DFT results

Formula	Symmetry	Case	Method	Remark	Substitutional energy [eV]
A15 Nb₃Rh	-	Ta substitutional on Nb, 1 in 24	PBEsol	-	-0.08
SrGaSi	I4₁md	Na substitutional on Sr, 1 in 10	rev-vdW-DF2	doubtful: it includes the strain energy of another functional's geometry	1.67
tetragonal lanthanum vanadate	-	Ta substitutional on La, 1 in 6	HSE06	-	4.55
monoclinic Cu₂SiS₃	-	vanadium substitutional on Si, 1 in 6	HSE06	doubtful: it includes the strain energy of another functional's geometry	-0.76
FeIrO4	I41md	Co substituting for Fe, 1 in 4	r2SCAN	-	0.53
CoAl₆Si₂	P31m	In substitutional on Si, 1 in 12	LDA	doubtful: it includes the strain energy of another functional's geometry	0.83
Sr₃Ag₉In₂	C2/m	Mg substitutional on In, 1 in 4	PBEsol	-	0.02
Cu₃SbSe₄	I4̄2m	Hf substitutional on Sb, 1 in 4	vdW-DF3-opt2	doubtful: it includes the strain energy of another functional's geometry	-2.50
β2-Na₂ThF₆	-	S substitutional on F (3-fold site), 1 in 18	SevenNet-l3i5 (machine-learned potential)	-	5.44
Cu₂HgGeSSe₃	Cm	Zn substitutional on Cu, 1 in 8	r2SCAN	-	-0.15
SnPtS₃Se	Cm	As substitutional on Se (next to 3 Sn), 1 in 6	rVV10	-	1.39
Mo₃Al₂C	P4₁32	P substitutional on C, 1 in 4	r2SCAN	-	-0.02
L10 CoPt	P4/mmm	As substitutional on Pt, 1 in 16	PET-OMat-S (machine-learned potential)	-	0.64
cubic niobium-tin	-	Mo substitutional on Nb, 1 in 24	rev-vdW-DF2	doubtful: it includes the strain energy of another functional's geometry	0.18
Hf₂Zr₂S₃Se₅	Pm	Ta substitutional on Zr (next to 1 S and 5 Se), 1 in 4	PET-OMat-S+D3(BJ) (machine-learned potential)	-	1.69
Cd6S5Se	P1	As substituting for S (site 2 of 3), 1 in 15	MACE-MPA-0 (machine-learned potential)	-	1.41
GeSiCSn	I212121	B substituting for C, 1 in 8	PBEsol	doubtful	-0.31
Cu₃AsS₂Se₂	Fmm2	Ge substitutional on As, 1 in 4	r²SCAN+D3(BJ)	-	-1.15
cinnabar (mercury sulfide)	-	C substitutional on S, 1 in 12	r²SCAN+D3(BJ)	-	5.90
Pb₆SSe₂Te₃	P1	As substitutional on Te (site 2 of 3), 1 in 6	PBEsol	doubtful	1.03
Cd₅HgTe₆	P1	Bi substitutional on Cd (site 4 of 5), 1 in 10	LDA	doubtful: it includes the strain energy of another functional's geometry	1.97
Hf3Rh2In3	P-62m	Fe substituting for Rh, 1 in 6	vdW-DF-cx	doubtful: it includes the strain energy of another functional's geometry	1.15
Zr₂Sn₃S₅Se₅	P3m1	Br substitutional on Se (site 5 of 5), 1 in 15	HSE06+D3(BJ)	doubtful: it includes the strain energy of another functional's geometry	-0.23
Cd3ZnS2Te2	Pm	P substituting for S (next to 4 Cd), 1 in 8	PET-MAD-S 1.6 (machine-learned potential)	-	1.72
TiCuAl₅	R3m	vanadium substitutional on Ti, 1 in 4	PBEsol	-	0.36
Pt₆CuSb	P4/mmm	Co substitutional on Pt (next to 4 Cu and 8 Pt), 1 in 24	SOGGA	doubtful: it includes the strain energy of another functional's geometry	0.46
La₃HfBi₅	P6₃/mcm	Nb substitutional on Hf, 1 in 4	r2SCAN	-	1.02
HfSnS2Te2	P-3m1	I substituting for S, 1 in 8	optB88-vdW	doubtful: it includes the strain energy of another functional's geometry	0.15
Ti₄SiN₂	Cmcm	O substitutional on N, 1 in 12	SevenNet-0 (machine-learned potential)	-	-1.16
Sc₄GaN₅	I4/mmm	In substitutional on Sc (site 2 of 2), 1 in 20	HSE06	doubtful: it includes the strain energy of another functional's geometry	4.96
perovskite cesium cadmium fluoride	-	Hg substitutional on Cd, 1 in 7	PBEsol	-	2.31
In₂AlAs₃	P6₃mc	Sn substitutional on In (site 1 of 2), 1 in 16	HSE06	doubtful: it includes the strain energy of another functional's geometry	1.32